We ran r2SCAN meta-GGA on RbZnCrF6 in P312 and found that its ΔHf is -2.95 eV atom⁻¹. When HfWO4 in P-421m is calculated with DFT (PBEsol), the ΔHf is -2.60 eV atom⁻¹. We ran BEEF-vdW on PbHg6Te7 in R3m (remark: doubtful: it includes the strain energy of another functional's geometry) and found that its ΔHf is -0.04 eV atom⁻¹. We ran TM on TlPtBiO6 in P312 and found that its ΔHf is -0.78 eV atom⁻¹. When RhLi7 in Fm-3m is calculated with r2SCAN meta-GGA, the ΔHf is -0.01 eV atom⁻¹. When Ga4Sb3N in Pm-3m is calculated with PET-OMat-S (machine-learned potential), the ΔHf is 0.51 eV atom⁻¹. When TiMnSe8 in P422 is calculated with HSE06 hybrid DFT (remark: doubtful: it includes the strain energy of another functional's geometry), the ΔHf is -0.20 eV atom⁻¹. When Sc3CoIn in P63/mmc is calculated with vdW-DF-cx (remark: doubtful: it includes the strain energy of another functional's geometry), the ΔHf is -0.35 eV atom⁻¹.